Calculated properties

DFT-PBE predicts that TaMoTe4 in P-6m2 has an electronic DOS in a window of about ±0.2 eV centered on the Fermi energy of 0.543 states/eV per atom.

DFT-PBEsol gives Ag3Fe3Se4 in Cm, No. 8 an electronic DOS in a window of about ±0.2 eV centered on the Fermi energy of 1.001 states/eV per atom, a spin polarization near the Fermi level of -45.01 % and a maximum local spin moment of 2.813 μB.

WC gives CdMnTe2 in P4/mmm, No. 123 (remark: not the ground state) an electronic DOS in a window of about ±0.2 eV centered on the Fermi energy of 0.312 states/eV per atom, an average electron speed at the Fermi level of 5.755 10⁵ m/s, a spin polarization near the Fermi level of 42.70 % and a maximum local spin moment of 4.320 μB.

DFT (LDA) predicts that B1 CGe (biaxial ε∥ = -3%, (001) plane) has an electronic DOS in a window of about ±0.2 eV centered on the Fermi energy of 0.393 states/eV per atom, an average electron speed at the Fermi level of 6.693 10⁵ m/s, a strain energy of 20.34 meV/atom and an average in-plane stress (tensile positive) of -11.23 GPa.

DFT-PBEsol predicts that Se4SnTa in P-3m1, No. 164 has an electronic DOS in a window of about ±0.2 eV centered on the Fermi energy of 0.341 states/eV per atom.

DFT-r2SCAN gives ThOs2Si2 in I4/mmm (-1.5% uniaxial strain along [001]) an electronic DOS in a window of about ±0.2 eV centered on the Fermi energy of 0.454 states/eV per atom, a strain energy of 2.793 meV/atom and a uniaxial normal stress (compression negative) of -3.679 GPa.

DFT-PBE predicts that Ag2NiRu in P4/mmm, No. 123 has an electronic DOS in a window of about ±0.2 eV centered on the Fermi energy of 1.138 states/eV per atom, an average electron speed at the Fermi level of 2.753 10⁵ m/s, a spin polarization near the Fermi level of -32.36 % and a maximum local spin moment of 1.289 μB.

DFT-PBEsol gives As3BiSe2Te4 in Imm2, No. 44 an electronic DOS in a window of about ±0.2 eV centered on the Fermi energy of 0.560 states/eV per atom.

PBE+D3(BJ) gives CS2Ti2 in I4/mmm, No. 139 (biaxial ε∥ = +1%, (001) plane) (remark: doubtful) an electronic DOS in a window of about ±0.2 eV centered on the Fermi energy of 0.273 states/eV per atom.

DFT-PBEsol gives MoN3Ti2 in P-3m1, No. 164 (at 10 gigapascals) an electronic DOS in a window of about ±0.2 eV centered on the Fermi energy of 0.482 states/eV per atom.

DFT-PBEsol predicts that SiTi in I-4m2, No. 119 has an electronic DOS in a window of about ±0.2 eV centered on the Fermi energy of 0.411 states/eV per atom and an average electron speed at the Fermi level of 3.980 10⁵ m/s.

DFT (LDA) predicts that PbS2Sn in R3m, No. 160 (in the PbHgS2 lattice) has an electronic DOS in a window of about ±0.2 eV centered on the Fermi energy of 0.256 states/eV per atom and an average electron speed at the Fermi level of 3.215 10⁵ m/s.

DFT-PBE predicts that P2W in Cmc21, No. 36 (+2.4% [100] uniaxial strain) has an electronic DOS in a window of about ±0.2 eV centered on the Fermi energy of 0.191 states/eV per atom.

revPBE predicts that NRu2S in Pmm2, No. 25 has an electronic DOS in a window of about ±0.2 eV centered on the Fermi energy of 0.571 states/eV per atom and an average electron speed at the Fermi level of 3.420 10⁵ m/s.

DFT-PBEsol predicts that AlFe3Ni3Sb in Amm2, No. 38 (biaxial ε∥ = -1.5%, (001) plane) has an electronic DOS in a window of about ±0.2 eV centered on the Fermi energy of 0.776 states/eV per atom, a spin polarization near the Fermi level of -26.23 %, a maximum local spin moment of 1.978 μB, a strain energy of 5.790 meV/atom and an average in-plane stress (tensile positive) of -5.206 GPa.

DFT-r2SCAN gives CHf4N3 in Pm-3m, No. 221 an electronic DOS in a window of about ±0.2 eV centered on the Fermi energy of 0.258 states/eV per atom.

optB88-vdW gives rutile WO2 in P42/mnm (-3% biaxial strain in the (110) plane, other dimensions held) an electronic DOS in a window of about ±0.2 eV centered on the Fermi energy of 0.211 states/eV per atom.

DFT-r2SCAN predicts that C2MoTa2Zr in P3m1, No. 156 (in the Ta2VMoC2 lattice) has an electronic DOS in a window of about ±0.2 eV centered on the Fermi energy of 0.430 states/eV per atom.

SCAN gives NbO6Pb2Zr in P4/mmm, No. 123 an electronic DOS in a window of about ±0.2 eV centered on the Fermi energy of 0.387 states/eV per atom.

DFT-PBE gives NiCoAl in F-43m an electronic DOS in a window of about ±0.2 eV centered on the Fermi energy of 1.565 states/eV per atom, an average electron speed at the Fermi level of 1.670 10⁵ m/s, a spin polarization near the Fermi level of -65.89 % and a maximum local spin moment of 0.738 μB.

DFT-PBEsol gives IrNiTi2 in Fm-3m, No. 225 an electronic DOS in a window of about ±0.2 eV centered on the Fermi energy of 0.979 states/eV per atom and an average electron speed at the Fermi level of 3.166 10⁵ m/s.

DFT-PBEsol gives HfTiN2 in P4/mmm (-1.6% uniaxial strain along [110]) an electronic DOS in a window of about ±0.2 eV centered on the Fermi energy of 0.388 states/eV per atom, an average electron speed at the Fermi level of 7.692 10⁵ m/s, a strain energy of 5.567 meV/atom and a uniaxial normal stress (compression negative) of -10.72 GPa.

DFT (LDA) gives TiSn2Se6 in R-3 (-1.5% biaxial strain in the (0001) plane, other dimensions held) an electronic DOS in a window of about ±0.2 eV centered on the Fermi energy of 0.478 states/eV per atom, a strain energy of 4.837 meV/atom and an average in-plane stress (tensile positive) of -2.244 GPa.

DFT-PBEsol predicts that a sheet of AlPSe2Te2 (in the AlVSe2Te2 lattice) has an electronic DOS in a window of about ±0.2 eV centered on the Fermi energy of 0.497 states/eV per atom.